HSE06+D3(BJ) gives monoclinic Zn2In4SeS7 (space group #6) (remark: doubtful: it includes the strain energy of another functional's geometry) a ΔE_mix vs. R3m ZnIn2S4 and R3m ZnIn2Se4 of -1.181 meV/atom.
HSE06+D3(BJ) gives monoclinic Zn2In4Se5S3 (space group #6) (remark: doubtful: it includes the strain energy of another functional's geometry) a ΔE_mix vs. R3m ZnIn2S4 and R3m ZnIn2Se4 of 2.266 meV/atom.